formula, case, method, remark, result
Sr2ZrO4 member of the Ruddlesden-Popper homologous series, "(001)-oriented film under +2% biaxial strain, space group P42/ncm, axes of the ideal Ruddlesden-Popper cell with a ≤ b", PBEsol, not checked against measurements, lattice constant a 4.222 Å; lattice parameter b 4.222 Å; lattice parameter c 12.218 Å; cell volume per formula unit 108.91 Å^3; average bond angle at the anions bridging octahedra 169.7 deg
rutile cell of 16 TiO2 formula units with 2 Ti replaced with Al and 1 O atom removed, "film orientation: (101), in-plane lattice: clamped to SnO2, space group: P1, configuration: lowest in energy found, axes: ideal rutile cell", LDA, not checked against measurements; the rutile cell can't hold a distortion that may lower it; for one orientation of the dopants, lattice constant a 4.702 Å; lattice parameter b 4.725 Å; lattice parameter c 2.888 Å; cell volume per formula unit 31.98 Å^3; largest absolute difference between a cell angle and 90° 4.4 deg
"polar orthorhombic Hf0.5Zr0.5O2 whose cation sites are 3.12% Y and 3.12% Ga, with 1.56% of the O sites vacant to compensate", "cell and ions relaxed to zero stress, single Hf15Zr15YGaO63 SQS cell", PBEsol, not checked against measurements, a 5.237 Å; lattice constant b 5.041 Å; lattice constant c 5.069 Å
rs-GaN with 8.33 cation% Mg and 8.33 cation% Hf, "cell and ions relaxed to zero stress, single Ga40Mg4Hf4N48 SQS cell", r²SCAN+rVV10, not checked against measurements, a 4.258 Å